When an isolated pair of neutral Li and Pb atoms (lowest electronic state found, the interaction energy over the bare nuclei's repulsion) is calculated with scalar-relativistic r2SCAN (remark: not checked against measurements; lacks spin-orbit coupling, which matters here), the Coulomb screening function at an internuclear distance of 2.2 Å is -0.000704. We ran scalar-relativistic r2SCAN on an isolated neutral V–Tc atom pair (lowest-lying state found, rV(r)/(Z_1Z_2) in atomic units) (remark: not checked against measurements) and found that its Coulomb screening function at an internuclear distance of 0.6 Å is 0.0394, its Coulomb screening function at an internuclear distance of 0.7 Å is 0.0257 and its Coulomb screening function at an internuclear distance of 0.8 Å is 0.0163. We ran scalar-relativistic r2SCAN on an isolated pair of neutral N and Ge atoms (lowest electronic state found, the interaction energy over the bare nuclei's repulsion) (remark: not checked against measurements) and found that its Coulomb screening function at an internuclear distance of 0.4 Å is 0.110, its Coulomb screening function at an internuclear distance of 0.45 Å is 0.0874, its Coulomb screening function at an internuclear distance of 0.5 Å is 0.0700, its Coulomb screening function at an internuclear distance of 0.6 Å is 0.0466, its Coulomb screening function at an internuclear distance of 0.7 Å is 0.0321 and its Coulomb screening function at an internuclear distance of 0.8 Å is 0.0224. We ran scalar-relativistic r2SCAN on an isolated pair of neutral Be and S atoms (lowest electronic state found, the interaction energy over the bare nuclei's repulsion) (remark: not checked against measurements) and found that its Coulomb screening function at an internuclear distance of 0.3 Å is 0.238, its Coulomb screening function at an internuclear distance of 0.35 Å is 0.196, its Coulomb screening function at an internuclear distance of 0.4 Å is 0.160, its Coulomb screening function at an internuclear distance of 0.45 Å is 0.132, its Coulomb screening function at an internuclear distance of 0.5 Å is 0.109 and its Coulomb screening function at an internuclear distance of 0.6 Å is 0.0762. When an isolated neutral Ni–Sn atom pair (lowest-lying state found, rV(r)/(Z_1Z_2) in atomic units) is calculated with scalar-relativistic r2SCAN (remark: not checked against measurements), the Coulomb screening function at an internuclear distance of 1.3 Å is 0.00243, the Coulomb screening function at an internuclear distance of 1.4 Å is 0.00161, the Coulomb screening function at an internuclear distance of 1.5 Å is 0.00103, the Coulomb screening function at an internuclear distance of 1.6 Å is 0.000598, the Coulomb screening function at an internuclear distance of 1.8 Å is 8.49e-05 and the Coulomb screening function at an internuclear distance of 2 Å is -0.000156. When an isolated neutral F–Pb atom pair (lowest-lying state found, rV(r)/(Z_1Z_2) in atomic units) is calculated with scalar-relativistic r2SCAN (remark: not checked against measurements; lacks spin-orbit coupling, which matters here), the Coulomb screening function at an internuclear distance of 0.9 Å is 0.0121, the Coulomb screening function at an internuclear distance of 1 Å is 0.00843, the Coulomb screening function at an internuclear distance of 1.1 Å is 0.00576, the Coulomb screening function at an internuclear distance of 1.2 Å is 0.00369, the Coulomb screening function at an internuclear distance of 1.3 Å is 0.00219 and the Coulomb screening function at an internuclear distance of 1.4 Å is 0.00114. When an isolated neutral Ne–Rb atom pair (lowest-lying state found, rV(r)/(Z_1Z_2) in atomic units) is calculated with scalar-relativistic r2SCAN (remark: not checked against measurements), the Coulomb screening function at an internuclear distance of 0.5 Å is 0.0734, the Coulomb screening function at an internuclear distance of 0.6 Å is 0.0518, the Coulomb screening function at an internuclear distance of 0.7 Å is 0.0357, the Coulomb screening function at an internuclear distance of 0.8 Å is 0.0245, the Coulomb screening function at an internuclear distance of 0.9 Å is 0.0173 and the Coulomb screening function at an internuclear distance of 1 Å is 0.0127. When an isolated neutral B–Ti atom pair (lowest-lying state found, rV(r)/(Z_1Z_2) in atomic units) is calculated with scalar-relativistic r2SCAN (remark: not checked against measurements), the Coulomb screening function at an internuclear distance of 0.1 Å is 0.515, the Coulomb screening function at an internuclear distance of 0.125 Å is 0.453, the Coulomb screening function at an internuclear distance of 0.15 Å is 0.402, the Coulomb screening function at an internuclear distance of 0.2 Å is 0.319, the Coulomb screening function at an internuclear distance of 0.25 Å is 0.251 and the Coulomb screening function at an internuclear distance of 0.3 Å is 0.199. When an isolated neutral Kr–Mo atom pair (lowest-lying state found, rV(r)/(Z_1Z_2) in atomic units) is calculated with scalar-relativistic r2SCAN (remark: not checked against measurements), the Coulomb screening function at an internuclear distance of 3.5 Å is 1.68e-06. When an isolated pair of neutral Si and Ar atoms (lowest electronic state found, the interaction energy over the bare nuclei's repulsion) is calculated with scalar-relativistic r2SCAN (remark: not checked against measurements), the Coulomb screening function at an internuclear distance of 2.8 Å is -1.53e-05. We ran scalar-relativistic r2SCAN on an isolated neutral H–C atom pair (lowest-lying state found, rV(r)/(Z_1Z_2) in atomic units) (remark: not checked against measurements) and found that its Coulomb screening function at an internuclear distance of 0.05 Å is 0.772, its Coulomb screening function at an internuclear distance of 0.07 Å is 0.703, its Coulomb screening function at an internuclear distance of 0.1 Å is 0.620, its Coulomb screening function at an internuclear distance of 0.125 Å is 0.564, its Coulomb screening function at an internuclear distance of 0.15 Å is 0.518 and its Coulomb screening function at an internuclear distance of 0.2 Å is 0.440. When an isolated neutral Ti–Te atom pair (lowest-lying state found, rV(r)/(Z_1Z_2) in atomic units) is calculated with scalar-relativistic r2SCAN (remark: not checked against measurements), the Coulomb screening function at an internuclear distance of 0.25 Å is 0.176, the Coulomb screening function at an internuclear distance of 0.3 Å is 0.136, the Coulomb screening function at an internuclear distance of 0.35 Å is 0.107, the Coulomb screening function at an internuclear distance of 0.4 Å is 0.0859, the Coulomb screening function at an internuclear distance of 0.45 Å is 0.0702 and the Coulomb screening function at an internuclear distance of 0.5 Å is 0.0580. When an isolated neutral Cd–Ir atom pair (lowest-lying state found, rV(r)/(Z_1Z_2) in atomic units) is calculated with scalar-relativistic r2SCAN (remark: not checked against measurements), the Coulomb screening function at an internuclear distance of 0.4 Å is 0.0615, the Coulomb screening function at an internuclear distance of 0.45 Å is 0.0479, the Coulomb screening function at an internuclear distance of 0.5 Å is 0.0380, the Coulomb screening function at an internuclear distance of 0.6 Å is 0.0250, the Coulomb screening function at an internuclear distance of 0.7 Å is 0.0167 and the Coulomb screening function at an internuclear distance of 0.8 Å is 0.0112. When an isolated neutral Tc–Ba atom pair (lowest-lying state found, rV(r)/(Z_1Z_2) in atomic units) is calculated with scalar-relativistic r2SCAN (remark: not checked against measurements; r2SCAN's free Tc atom has a configuration that isn't the lowest in CCSD(T)), the Coulomb screening function at an internuclear distance of 1.8 Å is 0.000204, the Coulomb screening function at an internuclear distance of 2 Å is -9.59e-06 and the Coulomb screening function at an internuclear distance of 2.2 Å is -9.87e-05. When an isolated neutral Nb–Ba atom pair (lowest-lying state found, rV(r)/(Z_1Z_2) in atomic units) is calculated with scalar-relativistic r2SCAN (remark: not checked against measurements), the Coulomb screening function at an internuclear distance of 0.8 Å is 0.0156, the Coulomb screening function at an internuclear distance of 0.9 Å is 0.0112, the Coulomb screening function at an internuclear distance of 1 Å is 0.00820, the Coulomb screening function at an internuclear distance of 1.1 Å is 0.00601, the Coulomb screening function at an internuclear distance of 1.2 Å is 0.00438 and the Coulomb screening function at an internuclear distance of 1.3 Å is 0.00318. When an isolated neutral Ne–Os atom pair (lowest-lying state found, rV(r)/(Z_1Z_2) in atomic units) is calculated with scalar-relativistic r2SCAN (remark: not checked against measurements), the Coulomb screening function at an internuclear distance of 0.25 Å is 0.166, the Coulomb screening function at an internuclear distance of 0.3 Å is 0.128, the Coulomb screening function at an internuclear distance of 0.35 Å is 0.0991, the Coulomb screening function at an internuclear distance of 0.4 Å is 0.0785, the Coulomb screening function at an internuclear distance of 0.45 Å is 0.0631 and the Coulomb screening function at an internuclear distance of 0.5 Å is 0.0510. We ran scalar-relativistic r2SCAN on an isolated neutral F–Si atom pair (lowest-lying state found, rV(r)/(Z_1Z_2) in atomic units) (remark: not checked against measurements) and found that its Coulomb screening function at an internuclear distance of 0.8 Å is 0.0325, its Coulomb screening function at an internuclear distance of 0.9 Å is 0.0190, its Coulomb screening function at an internuclear distance of 1 Å is 0.00994, its Coulomb screening function at an internuclear distance of 1.1 Å is 0.00396, its Coulomb screening function at an internuclear distance of 1.2 Å is 7.21e-05 and its Coulomb screening function at an internuclear distance of 1.3 Å is -0.00241. We ran scalar-relativistic r2SCAN on an isolated pair of neutral K and Tc atoms (lowest electronic state found, the interaction energy over the bare nuclei's repulsion) (remark: not checked against measurements; r2SCAN's free Tc atom has a configuration that isn't the lowest in CCSD(T)) and found that its Coulomb screening function at an internuclear distance of 2.6 Å is -8.82e-05. We ran scalar-relativistic r2SCAN on an isolated pair of neutral Cu and In atoms (lowest electronic state found, the interaction energy over the bare nuclei's repulsion) (remark: not checked against measurements) and found that its Coulomb screening function at an internuclear distance of 1.3 Å is 0.00250, its Coulomb screening function at an internuclear distance of 1.4 Å is 0.00168, its Coulomb screening function at an internuclear distance of 1.5 Å is 0.00111, its Coulomb screening function at an internuclear distance of 1.6 Å is 0.000696, its Coulomb screening function at an internuclear distance of 1.8 Å is 0.000187 and its Coulomb screening function at an internuclear distance of 2 Å is -7.37e-05. When an isolated neutral F–Sr atom pair (lowest-lying state found, rV(r)/(Z_1Z_2) in atomic units) is calculated with scalar-relativistic r2SCAN (remark: not checked against measurements), the Coulomb screening function at an internuclear distance of 0.45 Å is 0.0879, the Coulomb screening function at an internuclear distance of 0.5 Å is 0.0730, the Coulomb screening function at an internuclear distance of 0.6 Å is 0.0510, the Coulomb screening function at an internuclear distance of 0.7 Å is 0.0346, the Coulomb screening function at an internuclear distance of 0.8 Å is 0.0229 and the Coulomb screening function at an internuclear distance of 0.9 Å is 0.0151. We ran scalar-relativistic r2SCAN on an isolated neutral Zn–Pd atom pair (lowest-lying state found, rV(r)/(Z_1Z_2) in atomic units) (remark: not checked against measurements) and found that its Coulomb screening function at an internuclear distance of 0.3 Å is 0.131, its Coulomb screening function at an internuclear distance of 0.35 Å is 0.102, its Coulomb screening function at an internuclear distance of 0.4 Å is 0.0812, its Coulomb screening function at an internuclear distance of 0.45 Å is 0.0658, its Coulomb screening function at an internuclear distance of 0.5 Å is 0.0529 and its Coulomb screening function at an internuclear distance of 0.6 Å is 0.0331. When an isolated neutral B–Y atom pair (lowest-lying state found, rV(r)/(Z_1Z_2) in atomic units) is calculated with scalar-relativistic r2SCAN (remark: not checked against measurements), the Coulomb screening function at an internuclear distance of 0.125 Å is 0.408, the Coulomb screening function at an internuclear distance of 0.15 Å is 0.353, the Coulomb screening function at an internuclear distance of 0.2 Å is 0.273, the Coulomb screening function at an internuclear distance of 0.25 Å is 0.221, the Coulomb screening function at an internuclear distance of 0.3 Å is 0.182 and the Coulomb screening function at an internuclear distance of 0.35 Å is 0.148. We ran scalar-relativistic r2SCAN on an isolated neutral F–Ta atom pair (lowest-lying state found, rV(r)/(Z_1Z_2) in atomic units) (remark: not checked against measurements) and found that its Coulomb screening function at an internuclear distance of 0.2 Å is 0.217, its Coulomb screening function at an internuclear distance of 0.25 Å is 0.166, its Coulomb screening function at an internuclear distance of 0.3 Å is 0.129, its Coulomb screening function at an internuclear distance of 0.35 Å is 0.0998, its Coulomb screening function at an internuclear distance of 0.4 Å is 0.0783 and its Coulomb screening function at an internuclear distance of 0.45 Å is 0.0624. We ran scalar-relativistic r2SCAN on an isolated neutral Mg–Ag atom pair (lowest-lying state found, rV(r)/(Z_1Z_2) in atomic units) (remark: not checked against measurements) and found that its Coulomb screening function at an internuclear distance of 1.1 Å is 0.00844, its Coulomb screening function at an internuclear distance of 1.2 Å is 0.00584, its Coulomb screening function at an internuclear distance of 1.3 Å is 0.00404, its Coulomb screening function at an internuclear distance of 1.4 Å is 0.00279, its Coulomb screening function at an internuclear distance of 1.5 Å is 0.00192 and its Coulomb screening function at an internuclear distance of 1.6 Å is 0.00129.